Simulation summary

intermetallic Sr2Pt4Ga3Sn [P-4m2], Cd dopant on a Sn site, substitution level 1/4 by MACE-MPA-0 (machine-learned potential) -> substitution energy 0.51 eV
BaIr [P63/mmc], (11-20) surface, 5.3 Å film by WC (remark: doubtful) -> density of states within about 0.2 eV of the Fermi level 0.411 states/eV per atom
Fe2 Mg1 O8 P2 [P1], neutral O vacancy (site 7 of 8), 26-atom simulation cell by PBEsol+DMFT -> largest lasting moment of a d shell in the paramagnet 3.875 μB, largest instantaneous moment of a d shell 3.893 μB
intermetallic Hf3TaNi2 (110) surface [Fmm2], d_slab = 8.8 Å by BEEF-vdW -> work function 4.08 eV
RbMgRhCl6 (rubidium magnesium rhodium chloride) [P312], (11-20) surface, d_slab = 12.5 Å by DFT (r2SCAN) -> electron affinity 5.66 eV
NbO (niobium oxide) [Pm-3m], Sc dopant on a Nb site, substitution level 1/12 by DFT (LDA) (remark: doubtful: it includes the strain energy of another functional's geometry) -> substitution energy -1.63 eV
intermetallic Ru2PtCuAl2 (110) surface [P4/mmm], d_slab = 6.4 Å by vdW-DF-cx (remark: doubtful: it includes the strain energy of another functional's geometry) -> surface energy 2.34 J/m2
LaAuGa2Al4 [P4/mmm] by WC -> density of states within about 0.4 eV of the Fermi level 0.269 states/eV per atom